Relaxed structures from a DFT study of interstitial H in amorphous In-W oxide (In:W = 5:1)

They can include metastable forms and reference structures, such as a clean host or a free molecule. Learned potentials proposed many of the starting structures, and made any amorphous part.

A periodic cell (HIn50O105W10, charge +1), relaxed in r2SCAN:
166
Lattice="13.2757 0 0 0 13.2757 0 0 0 13.2757" pbc="T T T"
In 9.884 11.463 0.03
In 1.19 13.23 0.121
O 3.33 10.454 0.589
In 5.246 4.099 0.81
O 5.863 7.964 0.766
O 9.415 5.562 0.92
In 0.197 3.047 0.99
O 1.071 8.996 1.1
O 10.081 1.263 1.249
O 4.007 5.799 1.229
O 11.927 6.325 1.253
O 13.142 0.972 1.355
O 11.669 9.374 1.447
O 3.86 2.495 1.545
O 5.253 12.156 1.603
O 1.137 11.674 1.749
O 7.406 0.907 1.934
W 4.755 7.248 1.922
O 9.693 11.562 1.988
W 2.21 10.238 2.057
W 10.623 5.309 2.203
O 6.516 4.132 2.417
In 12.899 7.991 2.447
O 1.573 3.446 2.53
O 12.088 4.055 2.548
O 3.431 8.341 2.511
O 9.587 3.824 2.817
In 7.787 2.635 3.044
O 2.07 0.836 3.113
In 0.18 13.253 3.143
W 3.062 2.376 3.225
O 0.89 6.556 3.21
In 10.815 10.266 3.191
O 3.348 11.046 3.238
In 8.635 12.909 3.165
O 5.59 6.668 3.384
O 10.492 6.454 3.534
O 1.34 9.377 3.586
In 5.008 12.293 3.71
O 4.472 1.188 3.938
In 0.575 4.643 3.946
O 12.531 11.54 3.916
O 7.029 11.74 3.88
O 3.888 3.891 3.957
In 10.832 2.666 4.069
O 9.072 1.38 4.223
O 9.341 8.924 4.209
O 12.076 1.059 4.323
In 5.778 4.698 4.306
O 11.914 8.733 4.295
In 2.227 7.53 4.441
O 9.771 11.642 4.623
O 6.783 2.961 4.925
O 1.943 2.706 4.999
In 8.042 10.358 5.031
O 12.493 3.711 5.215
In 0.201 10.096 5.211
O 6.411 8.875 5.3
W 10.275 7.68 5.378
In 11.436 12.591 5.49
O 9.763 3.564 5.678
O 1.623 5.63 5.657
O 8.965 6.613 5.705
O 3.823 8.029 5.697
O 5.044 12.44 5.825
In 5.188 1.448 5.883
O 5.636 5.97 6.049
O 11.672 6.569 6.012
In 0.193 1.987 6.061
O 1.013 8.355 6.062
O 0.249 13.225 6.125
W 5.633 7.747 6.401
In 8.276 2.476 6.457
In 2.643 4.026 6.521
O 4.718 3.446 6.56
O 1.932 10.905 6.603
O 12.203 10.899 6.712
In 11.174 4.484 6.774
O 6.963 0.987 6.859
O 10.156 8.767 6.86
O 10.432 0.241 7.064
In 0.33 6.692 7.123
O 7.871 10.722 7.059
In 3.406 12.287 7.187
In 2.61 9 7.339
O 3.728 1.058 7.391
O 7.227 4.272 7.504
In 6.728 12.35 7.53
O 11.9 2.41 7.574
O 7.168 7.599 7.557
O 1.385 2.789 7.732
O 4.754 8.391 7.947
In 0.393 12.149 7.861
W 5.464 4.27 8.056
O 3.689 5.052 8.142
O 12.675 5.096 8.096
In 11.591 9.709 8.325
O 1.979 7.274 8.436
In 8.364 9.179 8.411
O 9.957 4.982 8.507
O 4.959 11.691 8.506
W 10.813 1.059 8.616
O 9.268 2.127 8.562
In 8.061 5.969 8.691
O 12.488 7.868 8.735
O 2.108 12.704 8.967
O 12.572 0.368 9.07
In 2.532 1.552 9.083
In 13.113 3.375 9.212
O 5.796 5.77 9.167
O 2.888 9.763 9.233
O 5.464 3.024 9.32
O 13.021 10.872 9.4
In 3.935 6.849 9.515
O 9.36 7.509 9.462
O 9.921 10.175 9.527
In 11.251 6.331 9.565
O 7.135 12.935 9.57
In 4.939 9.901 9.718
O 10.215 13.015 9.811
O 7.075 9.941 9.95
O 11.382 2.476 10.11
In 9.616 3.55 10.196
In 0.9 7.571 10.272
In 5.167 12.97 10.267
O 1.458 2.95 10.429
O 7.847 4.625 10.44
In 8.502 11.742 10.533
O 3.888 1.224 10.612
O 13.08 5.732 10.601
In 1.947 10.992 10.582
O 5.053 8.134 10.809
In 12.138 12.269 10.759
O 2.573 6.433 10.992
In 5.952 3.92 11.205
O 4.049 11.346 11.228
In 9.913 8.807 11.301
O 10.378 5.274 11.38
O 1.024 9.243 11.433
In 2.055 4.606 11.675
H 1.374 2.2 11.832
O 0.714 12.132 11.78
O 11.696 7.84 11.852
In 6.665 8.702 12.013
O 9.076 2.442 12.08
O 8.373 7.639 12.134
O 8.646 10.305 12.102
O 11.382 10.745 12.068
O 3.967 3.859 12.16
O 11.627 0.385 12.284
In 8.454 5.629 12.344
O 5.784 13.02 12.351
O 8.927 13.078 12.371
In 12.138 5.738 12.494
In 3.862 1.728 12.655
O 1.632 2.003 12.786
O 5.986 2.41 12.764
O 6.474 5.195 12.754
W 10.553 1.685 12.905
In 12.819 9.42 12.874
O 5.891 10.385 12.914
O 11.592 3.138 13.141
O 0.61 4.735 13.122
In 7.373 0.918 13.152
W 4.721 11.677 13.256
O 3.276 13.069 13.255

A periodic cell (HIn50O105W10, charge +1), relaxed in HSE06:
166
Lattice="13.2757 0 0 0 13.2757 0 0 0 13.2757" pbc="T T T"
In 9.899 11.499 0.032
In 1.231 13.231 0.121
O 3.329 10.447 0.594
O 5.822 7.933 0.749
In 5.249 4.07 0.815
O 9.438 5.544 0.923
In 0.206 3.056 0.986
O 1.063 9.015 1.109
O 10.073 1.265 1.213
O 4.003 5.769 1.218
O 11.935 6.317 1.246
O 13.188 0.974 1.339
O 11.678 9.363 1.48
O 3.848 2.48 1.565
O 5.259 12.118 1.605
O 1.167 11.677 1.758
O 7.416 0.903 1.949
W 4.731 7.22 1.908
O 9.693 11.563 1.986
W 2.211 10.234 2.062
W 10.639 5.303 2.206
O 6.507 4.094 2.42
O 1.575 3.449 2.532
O 12.099 4.068 2.549
In 12.901 7.986 2.456
O 3.416 8.309 2.497
O 9.606 3.828 2.838
In 7.803 2.631 3.053
In 0.166 13.262 3.13
O 2.051 0.854 3.151
W 3.057 2.371 3.231
O 0.876 6.56 3.242
In 10.815 10.271 3.192
O 3.365 11.02 3.227
In 8.637 12.899 3.172
O 5.58 6.643 3.351
O 10.51 6.453 3.518
O 1.351 9.383 3.593
In 5.011 12.274 3.72
O 12.539 11.547 3.917
O 7.033 11.734 3.89
O 4.453 1.174 3.954
O 3.895 3.864 3.969
In 0.58 4.636 3.955
In 10.825 2.662 4.097
O 9.08 1.375 4.2
O 9.352 8.941 4.213
O 12.073 1.056 4.312
In 5.777 4.685 4.294
O 11.915 8.736 4.302
In 2.212 7.534 4.46
O 9.78 11.648 4.625
O 6.791 2.97 4.928
O 1.927 2.737 4.997
In 8.05 10.355 5.031
O 12.488 3.707 5.212
In 0.197 10.095 5.21
O 6.398 8.864 5.304
W 10.29 7.692 5.377
In 11.445 12.591 5.49
O 9.773 3.532 5.718
O 1.608 5.628 5.676
O 8.979 6.638 5.664
O 3.816 8.02 5.7
O 5.039 12.433 5.826
In 5.176 1.443 5.889
O 5.639 5.982 6.019
O 11.663 6.565 6.021
In 0.198 1.989 6.055
O 1.01 8.36 6.069
O 0.227 13.237 6.141
W 5.627 7.743 6.398
In 8.249 2.497 6.479
In 2.639 4.03 6.522
O 4.711 3.44 6.586
O 1.939 10.91 6.605
O 12.214 10.895 6.712
O 6.957 0.983 6.848
In 11.186 4.478 6.783
O 10.16 8.762 6.853
O 10.468 0.242 7.079
In 0.316 6.702 7.132
O 7.846 10.714 7.052
In 3.41 12.279 7.195
In 2.605 9.008 7.335
O 3.733 1.042 7.389
O 7.211 4.274 7.514
In 6.72 12.35 7.524
O 11.917 2.411 7.563
O 7.157 7.599 7.551
O 1.407 2.771 7.722
O 4.742 8.388 7.935
In 0.389 12.16 7.863
W 5.457 4.284 8.062
O 3.691 5.068 8.12
O 12.684 5.092 8.11
In 11.583 9.729 8.331
O 1.962 7.301 8.442
In 8.337 9.183 8.415
O 9.953 5.008 8.501
O 4.963 11.69 8.508
W 10.825 1.067 8.619
O 9.287 2.133 8.559
In 8.05 5.975 8.7
O 12.469 7.888 8.725
O 2.105 12.71 8.95
O 12.579 0.397 9.077
In 2.553 1.537 9.081
O 5.784 5.79 9.136
In 13.134 3.343 9.18
O 2.883 9.79 9.218
O 5.45 3.064 9.339
O 12.995 10.906 9.396
In 3.909 6.838 9.494
O 9.338 7.511 9.462
O 9.902 10.165 9.517
In 11.242 6.349 9.55
O 7.139 12.883 9.567
In 4.928 9.889 9.697
O 10.23 13.03 9.801
O 7.051 9.891 9.97
O 11.389 2.509 10.076
In 9.627 3.575 10.18
In 0.901 7.585 10.276
In 5.183 12.932 10.285
O 1.476 2.96 10.407
O 7.846 4.632 10.436
In 8.537 11.751 10.532
O 3.917 1.198 10.599
O 13.033 5.83 10.616
In 1.952 10.988 10.586
O 4.985 8.128 10.794
In 12.178 12.313 10.773
O 2.552 6.394 10.958
In 5.99 3.875 11.228
O 4.057 11.325 11.235
In 9.847 8.777 11.291
O 10.366 5.295 11.379
O 0.986 9.257 11.429
In 2.082 4.582 11.686
O 0.777 12.21 11.735
H 1.392 2.19 11.828
O 11.622 7.888 11.9
O 9.098 2.469 12.048
In 6.581 8.655 11.998
O 8.3 7.631 12.118
O 8.707 10.334 12.085
O 11.459 10.858 12.141
O 11.631 0.459 12.245
O 3.99 3.836 12.17
In 8.46 5.631 12.357
O 5.799 12.977 12.361
O 8.919 13.091 12.366
In 12.125 5.763 12.492
In 3.875 1.711 12.636
O 1.661 2.002 12.772
O 5.991 2.369 12.77
O 6.503 5.136 12.77
W 10.551 1.721 12.891
In 12.784 9.42 12.887
O 5.887 10.357 12.922
O 0.597 4.712 13.077
In 7.364 0.876 13.184
O 11.587 3.157 13.168
W 4.73 11.647 13.267
O 3.308 13.066 13.262

A periodic cell (HIn50O105W10, charge -1), relaxed in r2SCAN:
166
Lattice="13.2757 0 0 0 13.2757 0 0 0 13.2757" pbc="T T T"
In 1.18 0.146 0
O 11.781 3.348 0.071
In 9.858 11.214 0.077
H 5.51 2.031 0.19
O 3.314 10.41 0.666
In 5.128 4.051 0.849
O 5.878 7.901 0.774
In 0.488 3.166 0.996
O 9.331 5.726 0.963
O 0.978 9.077 1.061
O 13.021 1.12 1.225
O 3.973 5.814 1.186
O 11.883 6.367 1.262
O 11.558 9.469 1.391
O 10.313 1.151 1.466
O 5.164 12.153 1.591
O 7.528 1.02 1.721
O 1.078 11.781 1.656
O 3.723 2.725 1.793
W 4.72 7.244 1.924
W 2.14 10.351 2.018
O 9.498 11.443 2.001
W 10.554 5.404 2.223
In 12.848 8.107 2.404
O 6.386 4.154 2.466
O 3.404 8.344 2.521
O 11.977 4.185 2.674
O 1.423 3.501 2.79
O 9.512 3.873 2.752
In 0.023 0.032 2.991
O 1.939 0.87 2.986
In 7.722 2.684 2.988
In 8.606 12.972 3.064
O 0.827 6.661 3.175
In 10.762 10.299 3.212
O 3.205 11.124 3.287
W 2.937 2.338 3.39
O 5.514 6.652 3.397
O 1.27 9.409 3.54
O 10.411 6.544 3.55
In 4.934 12.264 3.712
O 12.478 11.579 3.866
O 6.987 11.834 3.864
O 4.378 1.143 3.997
In 10.775 2.698 4.012
In 0.361 4.836 3.973
O 8.994 1.42 4.167
O 3.689 3.971 4.225
O 9.308 8.949 4.25
O 12.008 1.083 4.271
In 5.64 4.651 4.347
O 11.884 8.78 4.283
In 2.203 7.595 4.397
O 9.724 11.708 4.6
O 6.731 2.936 4.899
In 7.993 10.405 4.966
O 1.981 2.447 5.103
O 12.477 3.696 5.243
In 0.217 10.173 5.195
O 6.383 8.886 5.285
W 10.281 7.702 5.397
In 11.399 12.615 5.479
O 1.545 5.668 5.642
O 9.731 3.57 5.657
O 3.804 8.023 5.69
O 8.985 6.627 5.759
In 5.133 1.372 5.935
O 5.03 12.343 5.895
O 11.693 6.577 5.969
In 0.154 1.977 6.081
O 5.638 5.969 6.069
O 1.006 8.396 6.051
O 0.142 13.223 6.101
In 8.212 2.512 6.435
In 2.644 4.038 6.373
W 5.629 7.76 6.41
O 4.714 3.4 6.552
O 1.909 10.969 6.561
O 12.185 10.896 6.704
In 11.162 4.456 6.777
O 6.933 1.004 6.897
O 10.197 8.776 6.885
O 7.876 10.663 7.005
O 10.41 0.25 7.071
In 0.344 6.739 7.139
In 2.628 9.057 7.292
O 3.719 1.004 7.429
In 3.463 12.196 7.44
O 7.193 4.264 7.515
O 7.183 7.586 7.541
In 6.791 12.317 7.489
O 11.884 2.423 7.551
O 1.405 2.826 7.663
In 0.392 12.182 7.836
O 4.784 8.444 7.928
W 5.388 4.357 7.987
O 3.682 5.21 7.961
O 12.685 5.119 8.068
In 11.637 9.702 8.348
In 8.386 9.153 8.377
O 9.961 4.919 8.507
O 2.012 7.426 8.493
W 10.818 1.068 8.62
O 9.268 2.118 8.592
In 8.068 5.926 8.686
O 5.117 11.988 8.749
O 12.498 7.839 8.756
O 12.606 0.418 9.042
O 3.042 10.184 8.971
O 2.035 12.771 9.014
In 2.59 1.586 9.104
O 5.229 3.09 9.217
In 13.167 3.379 9.166
O 5.792 5.801 9.176
O 9.414 7.456 9.393
O 13.039 10.901 9.392
O 7.515 12.866 9.396
In 11.27 6.243 9.533
In 3.966 6.907 9.532
O 9.94 10.101 9.541
In 4.978 10.122 9.818
O 10.307 13.011 9.822
O 7.115 9.925 9.944
O 11.424 2.519 10.062
In 5.758 0.331 10.2
O 1.556 3.007 10.293
In 9.61 3.459 10.271
In 0.906 7.451 10.331
O 7.888 4.619 10.412
O 3.945 1.163 10.634
O 13.04 5.664 10.603
In 1.949 11.023 10.562
In 8.612 11.6 10.557
O 4.985 8.264 10.797
In 12.165 12.328 10.756
O 2.59 6.264 10.925
In 6.058 3.713 11.11
O 6.916 1.855 11.164
In 9.873 8.577 11.258
O 1.06 9.216 11.344
O 10.392 5.222 11.427
O 3.92 11.184 11.412
In 2.146 4.403 11.702
O 0.696 12.098 11.822
O 8.207 7.429 11.909
O 11.721 7.818 11.874
In 6.669 8.726 12.002
O 11.394 10.806 12.04
O 4.146 3.808 12.144
O 8.668 10.026 12.134
O 11.741 0.528 12.248
O 9.411 2.365 12.349
O 5.828 12.949 12.301
In 8.463 5.492 12.374
O 8.882 12.763 12.352
In 12.178 5.678 12.531
In 3.848 1.668 12.673
In 12.83 9.484 12.788
In 7.531 0.952 12.929
O 6.71 4.571 12.878
O 1.813 2.158 12.951
O 5.906 10.359 12.965
W 10.9 1.762 13.209
O 0.771 4.906 13.161
W 4.73 11.696 13.168
O 3.24 13.023 13.243

A periodic cell (HIn50O105W10, charge -1), relaxed in HSE06:
166
Lattice="13.2757 0 0 0 13.2757 0 0 0 13.2757" pbc="T T T"
In 1.206 0.127 0.008
O 11.797 3.351 0.096
In 9.834 11.239 0.061
H 5.46 2.016 0.196
O 3.312 10.403 0.676
In 5.123 4.029 0.839
O 5.865 7.902 0.783
In 0.529 3.142 0.96
O 9.358 5.696 0.954
O 0.974 9.085 1.083
O 13.066 1.098 1.224
O 3.995 5.804 1.173
O 11.896 6.34 1.264
O 10.324 1.145 1.396
O 11.572 9.431 1.438
O 5.162 12.134 1.594
O 7.542 1.027 1.7
O 1.11 11.773 1.675
O 3.711 2.732 1.824
W 4.722 7.229 1.923
W 2.148 10.341 2.028
O 9.527 11.461 1.99
W 10.56 5.408 2.234
In 12.858 8.097 2.432
O 6.363 4.111 2.461
O 3.404 8.308 2.525
O 11.954 4.203 2.719
O 1.417 3.5 2.77
O 9.51 3.895 2.784
In 0.022 0.04 2.995
O 1.935 0.878 3.028
In 7.736 2.687 2.978
In 8.601 12.965 3.052
O 0.816 6.66 3.219
In 10.769 10.305 3.212
O 3.227 11.095 3.283
W 2.933 2.339 3.402
O 5.528 6.63 3.375
O 10.413 6.573 3.529
O 1.284 9.412 3.558
In 4.937 12.255 3.714
O 12.49 11.585 3.872
O 6.992 11.826 3.855
O 4.365 1.146 4.01
In 10.769 2.703 4.033
In 0.373 4.813 3.977
O 9.007 1.418 4.109
O 3.693 3.958 4.245
O 9.319 8.975 4.25
O 12.006 1.085 4.27
In 5.638 4.641 4.334
O 11.884 8.787 4.301
In 2.198 7.6 4.418
O 9.734 11.718 4.592
O 6.75 2.955 4.896
In 8.004 10.414 4.965
O 1.953 2.484 5.091
In 0.21 10.163 5.199
O 12.478 3.697 5.256
O 6.373 8.879 5.294
W 10.285 7.716 5.391
In 11.407 12.615 5.477
O 9.746 3.529 5.699
O 1.533 5.656 5.659
O 8.984 6.657 5.709
O 3.801 8.018 5.699
In 5.138 1.382 5.933
O 5.029 12.357 5.878
O 5.638 5.98 6.049
O 11.67 6.58 5.983
In 0.151 1.975 6.077
O 1.01 8.398 6.063
O 0.133 13.228 6.121
In 2.645 4.038 6.374
W 5.626 7.757 6.408
In 8.182 2.55 6.464
O 4.722 3.403 6.568
O 1.93 10.963 6.584
O 12.197 10.891 6.702
In 11.173 4.449 6.79
O 6.943 0.996 6.864
O 10.183 8.775 6.878
O 7.855 10.672 6.996
O 10.45 0.246 7.089
In 0.334 6.741 7.14
In 2.625 9.056 7.307
O 3.732 1.01 7.423
In 3.459 12.22 7.405
O 7.182 4.276 7.529
O 7.176 7.589 7.537
In 6.772 12.321 7.482
O 11.899 2.423 7.552
O 1.419 2.807 7.651
In 0.386 12.183 7.846
O 4.778 8.436 7.921
W 5.378 4.374 7.992
O 3.686 5.214 7.952
O 12.688 5.118 8.088
In 11.621 9.715 8.345
In 8.366 9.159 8.37
O 9.96 4.951 8.503
O 1.997 7.419 8.487
W 10.832 1.067 8.629
O 9.293 2.121 8.6
In 8.055 5.934 8.704
O 12.481 7.858 8.739
O 5.094 11.957 8.718
O 3.013 10.107 9.036
O 2.046 12.763 8.98
O 12.611 0.435 9.052
In 2.589 1.571 9.092
In 13.181 3.352 9.136
O 5.789 5.826 9.149
O 5.224 3.136 9.233
O 9.391 7.458 9.402
O 13.001 10.922 9.388
O 7.479 12.835 9.396
In 11.273 6.266 9.523
In 3.969 6.924 9.524
O 9.923 10.093 9.533
In 4.966 10.117 9.819
O 10.317 13.015 9.813
O 7.105 9.921 9.94
O 11.438 2.541 10.045
In 5.743 0.281 10.224
In 9.638 3.495 10.246
O 1.577 3.034 10.263
In 0.921 7.485 10.323
O 7.89 4.612 10.414
In 8.61 11.585 10.534
O 3.95 1.148 10.608
O 13.022 5.761 10.621
In 1.957 11.009 10.586
O 4.989 8.264 10.791
In 12.178 12.341 10.769
O 2.597 6.284 10.906
In 6.076 3.687 11.123
O 6.873 1.819 11.188
In 9.824 8.545 11.258
O 10.389 5.234 11.425
O 1.005 9.229 11.363
O 3.932 11.176 11.42
In 2.171 4.425 11.668
O 0.739 12.17 11.764
O 8.167 7.417 11.928
O 11.653 7.843 11.921
In 6.642 8.717 12.009
O 4.151 3.805 12.132
O 8.683 10.026 12.122
O 11.443 10.881 12.124
O 11.761 0.581 12.212
O 9.421 2.378 12.308
O 8.861 12.751 12.314
O 5.828 12.924 12.317
In 8.46 5.485 12.383
In 12.175 5.69 12.532
In 3.846 1.653 12.632
In 12.785 9.456 12.824
In 7.536 0.93 12.924
O 1.833 2.125 12.934
O 6.723 4.536 12.883
O 5.9 10.349 12.976
O 0.771 4.868 13.108
W 10.903 1.791 13.167
W 4.731 11.681 13.184
O 3.26 13.01 13.242

A periodic cell (In50O105W10), relaxed in r2SCAN:
165
Lattice="13.2757 0 0 0 13.2757 0 0 0 13.2757" pbc="T T T"
O 3.066 12.972 0.033
O 11.685 3.324 0.059
In 9.86 11.114 0.102
O 3.307 10.38 0.659
O 5.877 8.085 0.791
In 5.122 4.121 0.932
O 9.368 5.695 0.945
In 0.381 3.164 0.999
O 0.965 9.064 1.049
O 4.029 5.906 1.119
O 11.909 6.37 1.231
O 12.961 1.111 1.267
O 10.235 1.06 1.35
O 11.542 9.483 1.37
O 3.928 2.447 1.577
O 7.458 1.045 1.703
O 1.035 11.751 1.664
O 5.099 12.094 1.657
W 4.751 7.326 1.917
W 2.103 10.341 2.029
O 9.423 11.385 2.004
W 10.61 5.372 2.188
In 12.835 8.089 2.386
O 6.473 4.202 2.468
O 1.604 3.556 2.616
O 12.077 4.155 2.604
O 3.408 8.36 2.55
O 9.59 3.829 2.714
In 0.069 0.01 3.011
O 1.956 0.905 2.973
In 7.765 2.686 2.983
In 8.575 12.956 3.034
O 0.835 6.653 3.176
In 10.749 10.293 3.209
W 3.036 2.351 3.27
O 3.168 11.123 3.281
O 5.561 6.688 3.355
O 10.451 6.494 3.526
O 1.249 9.398 3.528
In 4.916 12.242 3.765
O 3.881 3.91 3.91
In 0.478 4.774 3.917
O 12.476 11.567 3.864
O 6.976 11.841 3.882
O 4.388 1.131 3.992
In 10.807 2.677 4.004
O 9.034 1.395 4.103
O 12.048 1.079 4.271
O 11.875 8.761 4.263
O 9.299 8.947 4.251
In 5.748 4.686 4.371
In 2.209 7.59 4.396
O 9.729 11.708 4.587
O 6.782 2.936 4.9
O 2.037 2.571 5.001
In 8.004 10.43 4.991
O 12.52 3.698 5.192
In 0.2 10.156 5.19
O 6.377 8.929 5.312
W 10.269 7.69 5.377
In 11.402 12.611 5.466
O 9.748 3.542 5.636
O 1.601 5.652 5.616
O 8.974 6.606 5.707
O 3.805 8.039 5.694
In 5.139 1.4 5.93
O 5.02 12.354 5.912
In 0.192 1.963 6.011
O 11.682 6.574 5.969
O 1.01 8.386 6.042
O 5.63 5.993 6.057
O 0.172 13.208 6.076
W 5.627 7.784 6.419
In 8.229 2.521 6.478
O 4.694 3.47 6.469
In 2.606 4.024 6.455
O 1.909 10.953 6.558
In 11.182 4.448 6.733
O 12.173 10.888 6.693
O 6.928 1.015 6.907
O 10.174 8.754 6.874
O 10.399 0.245 7.048
O 7.882 10.709 7.033
In 0.345 6.731 7.111
In 2.622 9.05 7.302
O 3.69 1.032 7.392
In 3.453 12.211 7.414
O 11.892 2.4 7.508
O 7.173 4.267 7.501
O 7.192 7.581 7.53
O 1.374 2.777 7.633
In 6.79 12.351 7.561
In 0.388 12.161 7.817
O 4.792 8.445 7.945
W 5.368 4.367 7.976
O 12.701 5.1 8.023
O 3.661 5.196 7.984
In 11.627 9.679 8.331
In 8.378 9.153 8.364
O 9.955 4.911 8.472
O 2.024 7.402 8.496
W 10.829 1.064 8.589
O 9.265 2.116 8.566
In 8.057 5.921 8.686
O 12.504 7.823 8.726
O 5.08 12.004 8.757
O 12.593 0.39 9.021
O 3.035 10.152 8.99
O 2.027 12.755 8.997
In 2.566 1.562 9.083
In 13.159 3.378 9.147
O 5.781 5.812 9.146
O 5.211 3.096 9.202
O 9.409 7.44 9.382
O 13.033 10.876 9.37
In 11.266 6.241 9.483
O 9.936 10.079 9.537
O 7.437 12.863 9.517
In 3.971 6.925 9.565
In 4.968 10.139 9.833
O 10.285 13.011 9.798
O 7.111 9.925 9.932
O 11.427 2.516 10.029
O 1.577 3.031 10.236
In 9.615 3.469 10.231
In 5.654 0.261 10.324
In 0.921 7.399 10.326
O 7.858 4.592 10.405
In 8.628 11.563 10.549
O 13.017 5.641 10.559
In 1.937 11.001 10.554
O 3.871 1.181 10.65
In 12.123 12.28 10.719
O 4.973 8.293 10.837
O 2.612 6.18 10.934
In 6.04 3.677 11.112
O 6.826 1.814 11.249
In 9.843 8.512 11.252
O 1.071 9.169 11.329
O 10.362 5.219 11.403
O 3.913 11.277 11.39
In 2.141 4.325 11.736
O 0.637 11.998 11.825
O 8.138 7.389 11.888
O 11.71 7.804 11.859
In 6.677 8.795 12.022
O 11.361 10.775 12.017
O 8.655 9.963 12.139
O 11.84 0.531 12.208
O 9.4 2.281 12.233
O 4.181 3.644 12.272
In 8.437 5.465 12.378
O 8.881 12.68 12.361
In 12.155 5.687 12.488
O 5.548 13.273 12.557
In 3.703 1.578 12.71
In 12.833 9.483 12.755
O 5.941 10.574 12.83
In 7.58 0.888 12.93
O 1.676 2.155 12.899
O 6.718 4.462 12.911
W 10.873 1.715 13.137
O 0.72 4.879 13.129
In 1.003 0.143 13.215
W 4.617 11.713 13.24

A periodic cell (HIn50O105W10, charge +1), relaxed in r2SCAN:
166
Lattice="13.2757 0 0 0 13.2757 0 0 0 13.2757" pbc="T T T"
In 1.267 0.191 0.022
In 9.948 11.48 0.028
O 3.347 10.47 0.555
O 5.838 7.965 0.739
In 5.248 4.1 0.775
O 9.342 5.632 0.943
H 2.93 2.657 1.016
In 0.234 3.111 1.018
O 1.063 9.047 1.062
O 3.998 5.795 1.214
O 11.882 6.357 1.248
O 13.113 1.034 1.288
O 10.106 1.29 1.251
O 11.645 9.418 1.404
O 3.767 2.63 1.585
O 5.273 12.167 1.56
O 1.154 11.746 1.666
O 7.413 0.904 1.93
W 4.745 7.244 1.906
W 2.193 10.309 2.005
O 9.709 11.593 1.982
W 10.575 5.35 2.19
O 6.48 4.112 2.409
In 12.887 8.056 2.403
O 3.428 8.34 2.506
O 12.066 4.109 2.563
O 1.513 3.435 2.701
O 9.577 3.823 2.774
In 7.776 2.64 3.028
In 0.118 13.256 3.041
O 2.022 0.827 3.136
O 0.888 6.636 3.161
In 10.803 10.278 3.181
O 3.344 11.088 3.192
In 8.641 12.918 3.167
O 5.595 6.668 3.362
W 2.953 2.367 3.486
O 10.443 6.47 3.534
O 1.336 9.438 3.54
In 5.022 12.298 3.663
O 4.465 1.225 3.898
In 0.449 4.792 3.921
O 12.518 11.552 3.883
O 7.034 11.732 3.854
In 10.84 2.677 4.023
O 3.849 3.93 4.047
O 9.064 1.398 4.226
O 9.339 8.919 4.206
O 12.066 1.06 4.287
In 5.758 4.7 4.295
O 11.916 8.754 4.268
In 2.247 7.592 4.384
O 9.762 11.646 4.623
O 6.769 2.958 4.915
In 8.032 10.346 5.011
O 2.066 2.524 5.143
O 12.537 3.691 5.203
In 0.211 10.12 5.187
O 6.402 8.877 5.293
W 10.282 7.688 5.378
In 11.437 12.594 5.476
O 9.782 3.587 5.634
O 1.603 5.625 5.617
O 8.984 6.619 5.745
O 3.822 8.027 5.682
O 5.05 12.468 5.77
In 5.202 1.454 5.88
O 11.7 6.562 5.948
O 5.638 5.967 6.045
O 1.025 8.361 6.022
In 0.15 1.975 6.096
O 0.226 13.224 6.109
In 8.308 2.465 6.409
W 5.628 7.745 6.397
O 4.701 3.439 6.58
In 2.634 4.086 6.562
O 1.936 10.905 6.563
O 12.212 10.896 6.701
O 6.988 0.986 6.837
In 11.187 4.487 6.754
O 10.195 8.767 6.858
O 10.439 0.265 7.046
O 7.889 10.703 7.04
In 0.327 6.721 7.106
In 3.424 12.273 7.16
In 2.609 8.992 7.325
O 3.731 1.043 7.359
O 7.252 4.279 7.46
O 7.171 7.604 7.546
In 6.767 12.346 7.486
O 11.884 2.45 7.563
O 1.363 2.815 7.689
In 0.407 12.145 7.838
O 4.747 8.372 7.936
W 5.501 4.273 8.037
O 3.708 5.061 8.138
O 12.69 5.117 8.053
In 11.609 9.728 8.34
O 1.976 7.278 8.441
In 8.357 9.181 8.416
O 5.001 11.656 8.442
O 9.272 2.141 8.544
O 9.969 4.99 8.484
W 10.825 1.083 8.601
In 8.075 5.971 8.65
O 12.496 7.877 8.728
O 2.122 12.699 8.927
O 12.595 0.404 9.022
In 2.51 1.545 9.042
In 13.133 3.431 9.226
O 5.803 5.763 9.164
O 2.889 9.821 9.177
O 5.532 3.023 9.292
O 9.36 7.511 9.449
O 13.03 10.907 9.403
In 11.239 6.348 9.542
O 9.918 10.178 9.516
O 7.191 12.885 9.527
In 3.888 6.767 9.551
In 4.929 9.859 9.674
O 10.253 13.036 9.801
O 7.053 9.872 9.975
O 11.395 2.503 10.089
In 9.63 3.564 10.181
In 5.22 12.91 10.207
O 1.496 2.92 10.345
In 0.9 7.491 10.301
O 7.868 4.643 10.409
O 3.965 1.192 10.477
In 8.565 11.758 10.54
O 13.005 5.682 10.572
In 1.954 11.005 10.566
O 4.957 8.105 10.809
In 12.201 12.354 10.753
O 2.498 6.245 10.974
In 6.005 3.933 11.176
O 4.079 11.324 11.189
In 9.894 8.795 11.289
O 10.356 5.294 11.384
O 1.04 9.228 11.39
In 2.045 4.375 11.749
O 0.795 12.254 11.741
O 11.695 7.856 11.833
In 6.6 8.657 11.976
O 9.105 2.47 12.079
O 4.056 3.849 12.109
O 8.34 7.655 12.112
O 8.713 10.332 12.095
O 11.459 10.833 12.057
O 11.666 0.488 12.247
In 8.457 5.648 12.329
O 5.826 13.011 12.295
O 8.971 13.089 12.365
In 3.962 1.692 12.473
In 12.124 5.729 12.491
O 6.491 5.205 12.742
O 6.035 2.401 12.75
In 12.828 9.444 12.827
W 10.588 1.751 12.918
O 5.918 10.38 12.882
In 7.406 0.898 13.145
O 1.922 2.246 13.117
O 11.59 3.231 13.174
O 0.611 4.814 13.167
W 4.746 11.673 13.212
O 3.331 13.084 13.167
